Within GGA-PBEsol, silicon-site selenium (SeSi) in orthorhombic Ba$_{2}$SiO$_{4}$ (Pnma) (1 in every 4 substituted) is found to have a calculated maximum gap around the Fermi energy of 2.987 eV and a calculated E$_{LUMO}$ − E$_{HOMO}$ of 2.987 eV. Within r2SCAN+D3(BJ), zinc-site mercury (HgZn) in BaZnIn$_{3}$ (I4mm) (1 in every 5 substituted) is found to have a near-Fermi-level density of states (DOS, window half-width ≈ 0.4 eV) of 0.341 states/eV per atom. Within r2SCAN+D3(BJ), YNb$_{2}$Pd$_{9}$ (P4/mmm) is found to have a near-Fermi-level density of states (DOS, window half-width ≈ 0.4 eV) of 0.864 states/eV per atom. Al substituting for Si (site 5 of 5) in W3Si5C8 (Cm) (1 in 10) was studied in GGA-PBEsol, where its near-Fermi-level density of states (DOS, window half-width ≈ 0.4 eV) equals 0.233 states/eV per atom. A neutral sulfur vacancy (VS) (next to 1 Hg and 3 Zn) in HgZn$_{2}$S$_{2}$Se (R3m) (24 atoms per supercell, pure elements as reference) was studied in MACE-MPA-0 (machine-learned potential), where its formation enthalpy equals 1.8 eV. The (110) surface plane of VMo (Fd$\bar{3}$m) (slab thickness = 8.6 Å) was studied in r²SCAN, where its surface energy per unit area equals 2.9 J m⁻². Si substituting for C in Hf3Zr2CN4 (I4mm) (1 in 5) was studied in HSE, where its near-Fermi-level density of states (DOS, window half-width ≈ 0.4 eV) equals 0.233 states/eV per atom. Aluminum-site zinc (ZnAl) in Nb$_{4}$Al$_{3}$ (Cmmm) (1 in every 12 substituted) was studied in r²SCAN, where its a-axis length equals 5.182 Å, its lattice parameter b equals 8.952 Å, its c lattice constant equals 5.037 Å, its average distance from the dopant site to its 12 nearest neighbors equals 2.806 Å and its relative change in mean atomic volume equals -0.350 %.